formula, symmetry, functional, refractive index perpendicular to the c axis at 589 nm, refractive index at 589 nm for light polarized along c
magnesium zinc manganese oxide MgZnMn2O6, R3, r2SCAN+U shifted to the HSE06 gap, 2.48, 2.37